Calculated properties

Task: estimate the HSE06@PBE result for GeZr₂O₆ (C2, #5).
Answer: calculated band gap Eg 6.16 eV